DFT results

crystal & space group & theory & remark & bulk over shear modulus & longitudinal sound speed [km/s] & transverse sound speed [km/s] & mean sound speed [km/s] & Debye temperature [K] & minimum lattice thermal conductivity [W/(m K)] \\
\hline
Ba$_3$Ga$_2$Sn$_2$ & Immm & r²SCAN & metallic, and in good metals electrons carry most of the heat & 1.50 & 3.46 & 2.05 & 2.27 & 207 & 0.39 \\